First-principles data

When interstitial Na at the 90° Shockley partial in C (Fd-3m) (Burgers vector 1/6⟨112⟩, line along ⟨110⟩, glide plane (111), core structure: glide set, with the double-period reconstruction, one defect per 10.1 Å of line) is calculated with HSE06 on r2SCAN geometries (remark: the same calculation in r2SCAN missed its lab check in Si), the dislocation binding energy for a Fermi level 0.01 eV above the valence band maximum, positive if attractive is 7.09 eV and the dislocation binding energy for a Fermi level 4.81 eV above the valence band maximum, positive if attractive is 9.58 eV.

When N_O with added H near the a-Al2O3/a-In3GaZn2O8 interface (0.1 Å into the amorphous In3GaZn2O8 from interface 1) is calculated with r²SCAN (remark: one site in one model; shallow levels aren't counted; the passivant doesn't stay bonded at the defect; includes a wider rearrangement of the stack; its depth differs with its charge), the preferred charge state for a Fermi level at the valence band top of amorphous In3GaZn2O8 is 5 e and the q at EF = E_CBM of amorphous In3GaZn2O8 is 0.00 e.

When the reaction Ti(N(CH3)2)2Cl2* → Ti(N(CH3)2)2Cl* + Cl* on Al-terminated Al3Ti(110) precovered with 8.6 Cl per nm² (1.4 nm² cell) is calculated with r2SCAN+rVV10//rev-vdW-DF2 (remark: the same calculation in rev-vdW-DF2 missed its lab check on clean surfaces' barriers; the surface itself rearranges; the layer rearranges into a higher form than its reference, and a lower one may exist; may include a further rebuilding of the surface; the layer is metastable; only an estimate, as no saddle converged), the transition-state energy relative to the adsorbed reactant is 1.58 eV and the ETS − E(gas-phase reactant) is 0.90 eV.

We ran ωB97M-V/SMD//B3LYP-D4 on the second transition state in the aqueous cleavage of the B-O bond of B(OH)F-OSi(OH)3 (a cluster model of borosilicate glass) by H3PO4 with H3O⁺ (3 further explicit waters, etchant at 1 mol/L, its parts already together, associative path; at this point: B-O breaks and H transfer) and found that its B-O Wiberg bond order (bond to the leaving group) is 0.17, its IAO charge on the central B atom is 1.03 e and its IAO-derived partial atomic charge on the O being displaced is -0.87 e.

We ran LAK on r2SCAN geometries on InP (space group F-43m) doped with As to 1.2×10²¹ cm⁻³ (6.25% substitution of P) (periodic array of neutral dopants, at the undoped r2SCAN+rVV10 lattice, no spin-orbit coupling) (remark: not checked against measurements) and found that its number of free carriers per dopant atom in the host bands is 0.00.

When the band of the rock of CH2 bonded to C and N (mixed with the rock of CH3 bonded to C; 2 modes per cell) at the reacting site after the step O-H* + SiMe3(NEt2) → O-SiMe2(NEt2)* + CH4 on a-SiO2 (4.1 OH/nm²) (1.5 nm² cell) is calculated with r2SCAN+rVV10 (remark: one small patch, and a learned potential made the glass; the product may have lower forms), the contribution of the assigned motion to the band is 44 %.

We ran rev-vdW-DF2 on the surface reaction CH3CH2I_ads → CH2CH2I_ads + H_ads on Ir(111) with 11.6 × 10¹⁴ cm⁻² of preadsorbed F (1.03 nm² cell) (remark: this method missed its lab check on clean surfaces' barriers) and found that its transition-state energy relative to the adsorbed reactant is 0.97 eV, its Ea,rev (from separately adsorbed products) is 0.98 eV and its ETS(covered) − ETS(clean), both relative to the gas phase is -0.46 eV.

When the gas-phase protolysis MgCp2 + HCl → MgCpCl + CpH is calculated with ωB97M-V//ωB97X-D3(BJ), the molar reaction enthalpy ΔrH at T = 298 K is -46.0 kJ mol⁻¹, the ΔG of reaction at 100 °C and 1 bar is -58.8 kJ mol⁻¹, the ΔG of reaction at 200 °C and 1 bar is -62.3 kJ mol⁻¹, the ΔG of reaction at 300 °C and 1 bar is -65.6 kJ mol⁻¹ and the ΔG of reaction at 400 °C and 1 bar is -68.8 kJ mol⁻¹.

When an O atom (bonded to 3 Ga at 1.84 to 1.94 Å) in amorphous gallium-zinc oxide (5:1 Ga:Zn) (defect-free, quenched sample 6) is calculated with HSE06 on r2SCAN geometries (remark: such values missed their lab check; a learned potential made the glass), the electric quadrupole coupling constant C_Q of the O-17 nucleus is 6.10 MHz.

We ran LC-ωPBE-D3(BJ)/SMD//B3LYP-D4 on the reaction SiF3(N(CH3)2) + HF → CH3(NHCH3) + SiF4 in aqueous solution (undissociated molecules at 1 mol/L in pure water, no explicit solvent) (remark: checked against only a few measurements; the continuum hydrates HF too weakly) and found that its free-energy change ΔG from reactants to products at 25 °C is -52.9 kJ mol⁻¹.

We ran LAK on r2SCAN geometries on an O atom (bonded to 1 In and 2 Ga; 3.85 Å from the defect) at interstitial H (charge +1; as a hydroxyl; nearest metals Ga at 2.6 Å, Ga at 2.6 Å, Ga at 2.7 Å, Ga at 3.1 Å and In at 3.3 Å) in amorphous indium-gallium oxide (1:2 In:Ga) (remark: such values missed their lab check; a learned potential made the glass; includes a lasting rearrangement of the glass) and found that its electric quadrupole coupling constant C_Q of the O-17 nucleus is 5.64 MHz.

We ran r²SCAN on one impact of a neutral 5 eV H atom on bare TiN(100) slab (incident along the normal, on a line that passes 1.08 Å from N at the top and 1.12 Å from Ti 0.2 Å below the top, slab at 0 K, at the moment of the greatest force on the projectile) (remark: not checked against measurements; one trajectory, not a mean; leaves out the loss to the electrons, which may be larger) and found that its E_pot relative to the resting slab plus the isolated projectile is 3.94 eV.